## calcium gold germanide Ca₅Au₄Ge (P4/mmm)
r²SCAN+SOC results
density of states within about 0.2 eV of the Fermi level: 0.549 states/eV per atom

## NbWS3Se (P3m1)
r²SCAN+rVV10 results
density of states within about 0.4 eV of the Fermi level: 0.371 states/eV per atom

## Gd-Cu-Cd compound GdCuCd (P6̄2m), (101̄0) surface plane, 19.2 Å slab
PBEsol results
work function: 3.18 eV

## Ta4Nb4AsP7 (Cm), Hf substituting for Ta (site 2 of 4), 1 in 8
optB86b-vdW results
density of states within about 0.4 eV of the Fermi level: 0.340 states/eV per atom

## barium scandium silicide BaScSi (P4/nmm), (101) surface plane, 8.0 Å slab
TM results
remark: doubtful: it includes the strain energy of another functional's geometry
surface energy: 1.02 J/m²

## Sc4GeO8 (C2/m), (110) surface, 8.9 Å film
HISS results
calculated smallest direct gap: 5.765 eV

## In₅P₄As (I4̄)
HLE16 results
remark: doubtful
mean electronic relative permittivity: 9.146
long-wavelength refractive index (mean over directions): 3.024

## Sc₃As₂S (C2/m)
PET-MAD-S 1.6 (machine-learned potential) results
volume: 19.6 Å³ per atom

## rhodium aluminum boride Rh₆Al₂B (Fm3̄m)
MACE-MPA-0 (machine-learned potential) results
energy of formation: -0.55 eV per atom

## Si (Ia3̄), substitutional Ru atom (Ru_Si), substitution level 1/64
GFN1-xTB (tight binding) results
calculated gap between filled and empty levels: 0.108 eV

## cesium potassium indium fluoride Cs₂KInF₄ (Cm)
PET-MAD-S 1.6+D3(BJ) (machine-learned potential) results
shear modulus (Hill average): 7.91 GPa
Young's modulus (Hill average): 21.08 GPa
highest zone-centre vibration of the computed cell: 301.6 cm⁻¹
energy of mixing from Cs3InF4 and K3InF4 in the R3m structure: 28.32 meV/atom
Poisson's ratio (Hill average): 0.333
longitudinal speed of sound in a polycrystal: 2.727 km/s

## W₂TaS₃Se₃ (Cm), two-dimensional structure, 2L
mBEEF results
remark: doubtful
work function: 5.51 eV